{"compound": "Ti4AuIn3", "space_group": "P4/mmm", "method": "r2SCAN+SOC", "ΔHf [eV per atom]": -0.31}
{"compound": "Mo6Pt7", "space_group": "No. 166", "method": "PET-OMat-S (machine-learned potential)", "cell volume per atom [Å³/atom]": 16.0}
{"compound": "ZnN6", "space_group": "No. 5", "system": "at 6 GPa", "method": "r2SCAN+D4", "calculated band gap [eV]": 3.02}
{"compound": "Fe3Al", "space_group": "No. 139", "system": "-3% biaxial strain in the (001) plane, other dimensions held", "method": "PBEsol", "total magnetic moment per atom [μB/atom]": 1.20, "experimental value": "unstrained Fe3Al (Fm-3m): saturation moment per atom = 1.3 μB"}
{"compound": "HfTa2VO8", "space_group": "No. 21", "system": "at 3 GPa", "method": "r2SCAN", "distance from oxygen to the furthest atom in its first coordination sphere [angstrom]": 2.174, "relative volume change [%]": -1.822}
{"compound": "SnBiSe3", "space_group": "R-3", "system": "+1.6% biaxial strain in the (0001) plane, other dimensions held", "method": "vdW-DF2", "total energy per atom referenced to zero strain [meV/atom]": 3.771, "average in-plane stress (σxx + σyy)/2 (tensile > 0) [GPa]": 1.118}
{"compound": "NpAsS", "space_group": "No. 129", "method": "r2SCAN", "total magnetic moment per atom [μB/atom]": 1.26}
{"compound": "ZrS2", "system": "sheet", "method": "r2SCAN", "directionally averaged hole effective mass (harmonic mean) [m_e]": 0.284}